Calculated properties

| compound | space group | case | theory | remark | result |
|---|---|---|---|---|---|
| ordered Sr$_{0.25}$Ca$_{0.75}$Cu | P3m1 | -1% uniaxial strain along [1-100] | PET-OMAD-S (machine-learned potential) | - | E$_{strained}$ − E$_{unstrained}$ 0.428 meV atom⁻¹; uniaxial stress (tension positive) -0.508 GPa |
| SnTiMg$_{4}$O$_{8}$ | P$\bar{1}$ | -1.5% biaxial strain in the (001) plane | rigid-ion Morse (force field) | - | E$_{strained}$ − E$_{unstrained}$ 4.135 meV atom⁻¹; mean in-plane stress (negative in compression) -3.534 GPa |
| ordered Y$_{3}$Sc$_{0.5}$In$_{0.5}$N$_{4}$ | P2/m | -1.6% uniaxial strain along [100] | PET-OMat-S (machine-learned potential) | - | E$_{strained}$ − E$_{unstrained}$ 2.989 meV atom⁻¹; uniaxial stress (tension positive) -4.276 GPa |
| In2Al2NAs3 | Amm2 | +6.75% shear strain between [100] and [001] | PET-OMat-S (machine-learned potential) | - | E$_{strained}$ − E$_{unstrained}$ 12.27 meV atom⁻¹; shearing stress (τ) 2.458 GPa |
| SC16 gallium monoarsenide | - | -4.5% uniaxial strain along [111] | Tersoff (force field) | - | E$_{strained}$ − E$_{unstrained}$ 1.065 meV atom⁻¹; uniaxial stress (tension positive) -0.532 GPa |
| NiPtHf$_{2}$Si$_{4}$ | Pm | -0.75% biaxial strain in the (001) plane | PET-OMat-S (machine-learned potential) | - | E$_{strained}$ − E$_{unstrained}$ 1.056 meV atom⁻¹; mean in-plane stress (negative in compression) -1.574 GPa |
| PtRu$_{7}$ | Fmm2 | -2% uniaxial strain along [010] | GFN1-xTB (tight binding) | - | E$_{strained}$ − E$_{unstrained}$ 5.876 meV atom⁻¹; uniaxial stress (tension positive) -7.167 GPa |
| FeGaCu$_{2}$O$_{4}$ | P$\bar{6}$m2 | +2.25% shear strain between [1-100] and [0001] | PBEsol | doubtful | E$_{strained}$ − E$_{unstrained}$ 0.550 meV atom⁻¹; shearing stress (τ) 0.762 GPa |
| phenacite-type trigermanium tetranitride | - | +3.6% shear strain between [1-100] and [11-20] | r2SCAN | - | E$_{strained}$ − E$_{unstrained}$ 3.919 meV atom⁻¹; shearing stress (τ) 2.802 GPa |
| Mo$_{4}$Ti$_{5}$ | P$\bar{3}$m1 | +2.4% biaxial strain in the (10-10) plane, other dimensions held | r2SCAN | doubtful | E$_{strained}$ − E$_{unstrained}$ 20.15 meV atom⁻¹ |
| CsCl-type iron monosilicide | - | +1% biaxial strain in the (111) plane | LDA | - | E$_{strained}$ − E$_{unstrained}$ 2.236 meV atom⁻¹; mean in-plane stress (negative in compression) 4.228 GPa |
| MgPb$_{2}$Se$_{3}$ | Immm | +1% biaxial strain in the (001) plane | MACE-MPA-0 (machine-learned potential) | - | E$_{strained}$ − E$_{unstrained}$ 1.305 meV atom⁻¹; mean in-plane stress (negative in compression) 0.761 GPa |
| Ba$_{2}$NaO$_{6}$At | Fm$\bar{3}$m | -3.6% uniaxial strain along [001], other dimensions held | r2SCAN | - | E$_{strained}$ − E$_{unstrained}$ 11.61 meV atom⁻¹; uniaxial stress (tension positive) -6.830 GPa |
| YWO4 | Cmmm | +3% biaxial strain in the (010) plane, other dimensions held | SevenNet-l3i5 (machine-learned potential) | - | E$_{strained}$ − E$_{unstrained}$ 35.09 meV atom⁻¹; mean in-plane stress (negative in compression) 12.81 GPa |
| CaYAg2Ga4 | Amm2 | -3% uniaxial strain along [100] | PET-MAD-S 1.6 (machine-learned potential) | - | E$_{strained}$ − E$_{unstrained}$ 6.058 meV atom⁻¹; uniaxial stress (tension positive) -3.265 GPa |
| Zn$_{2}$AuLaSi | Imm2 | -1.2% uniaxial strain along [100] | PET-MAD-S 1.6 (machine-learned potential) | - | E$_{strained}$ − E$_{unstrained}$ 0.785 meV atom⁻¹; uniaxial stress (tension positive) -1.105 GPa |
| Rh$_{5}$Hf | Cmmm | +1.5% biaxial strain in the (100) plane | r2SCAN | doubtful | E$_{strained}$ − E$_{unstrained}$ 6.694 meV atom⁻¹ |
| hcp elemental ruthenium | P6$_{3}$/mmc | -1.5% uniaxial strain along [11-20] | GFN1-xTB (tight binding) | - | E$_{strained}$ − E$_{unstrained}$ 3.827 meV atom⁻¹; uniaxial stress (tension positive) -6.058 GPa |
| HfCl4 | P2/c | +2% biaxial strain in the (001) plane | rVV10 | - | E$_{strained}$ − E$_{unstrained}$ 1.193 meV atom⁻¹; mean in-plane stress (negative in compression) 0.480 GPa |
| In$_{4}$Ag$_{3}$Ni$_{5}$ | P3m1 | +3% uniaxial strain along [11-20] | r2SCAN | doubtful | E$_{strained}$ − E$_{unstrained}$ 1.223 meV atom⁻¹ |
| TaNO | C2/m | +1.5% shear strain between [100] and [010] | CHGNet 0.3.0 (machine-learned potential) | - | E$_{strained}$ − E$_{unstrained}$ 0.307 meV atom⁻¹; shearing stress (τ) 0.481 GPa |
| beta-diarsenic tritelluride | - | +0.8% uniaxial strain along [0001] | r2SCAN+D3(BJ) | - | E$_{strained}$ − E$_{unstrained}$ 0.130 meV atom⁻¹; uniaxial stress (tension positive) 0.213 GPa |
| In$_{2}$NiLu | Cmcm | +2.4% biaxial strain in the (001) plane | PET-MAD-S 1.6 (machine-learned potential) | - | E$_{strained}$ − E$_{unstrained}$ 6.374 meV atom⁻¹; mean in-plane stress (negative in compression) 2.174 GPa |
| Sn$_{2}$TiWSe$_{8}$ | C2/m | -0.5% biaxial strain in the (001) plane | MACE-MPA-0 (machine-learned potential) | - | E$_{strained}$ − E$_{unstrained}$ 0.236 meV atom⁻¹; mean in-plane stress (negative in compression) -0.287 GPa |
| SnZnAg$_{2}$STe$_{3}$ | Cm | +2% biaxial strain in the (001) plane, other dimensions held | r2SCAN | - | E$_{strained}$ − E$_{unstrained}$ 6.772 meV atom⁻¹; mean in-plane stress (negative in compression) 1.805 GPa |
| ordered In$_{0.4}$Ga$_{0.6}$P$_{0.8}$Sb$_{0.2}$ | R3m | -4.5% uniaxial strain along [11-20] | r2SCAN | - | E$_{strained}$ − E$_{unstrained}$ 16.98 meV atom⁻¹; uniaxial stress (tension positive) -5.097 GPa |
| ordered Ba$_{1.5}$Sr$_{1.25}$Ca$_{0.25}$Mg | C2/m | -1% biaxial strain in the (010) plane | MACE-MPA-0 (machine-learned potential) | - | E$_{strained}$ − E$_{unstrained}$ 0.656 meV atom⁻¹; mean in-plane stress (negative in compression) -0.221 GPa |
| Mo$_{2}$W$_{3}$Ta$_{2}$ | R$\bar{3}$m | +2% biaxial strain in the (0001) plane | EAM (force field) | - | E$_{strained}$ − E$_{unstrained}$ 18.09 meV atom⁻¹; mean in-plane stress (negative in compression) 8.724 GPa |
| AgMnTiS4 | Imma | +3% biaxial strain in the (001) plane, other dimensions held | MACE-MPA-0 (machine-learned potential) | - | E$_{strained}$ − E$_{unstrained}$ 16.37 meV atom⁻¹; mean in-plane stress (negative in compression) 4.207 GPa |
| InNiMg$_{5}$ | P4/mmm | -0.75% biaxial strain in the (001) plane | PBEsol | doubtful | E$_{strained}$ − E$_{unstrained}$ 0.484 meV atom⁻¹ |
| CaGa4O7 | C2/c | +0.5% uniaxial strain along [010] | r2SCAN | - | E$_{strained}$ − E$_{unstrained}$ 0.111 meV atom⁻¹; uniaxial stress (tension positive) 0.643 GPa |
| 36H-SiC | P3m1 | +2.25% shear strain between [0001] and [11-20] | PBEsol | - | E$_{strained}$ − E$_{unstrained}$ 2.599 meV atom⁻¹; shearing stress (τ) 3.579 GPa |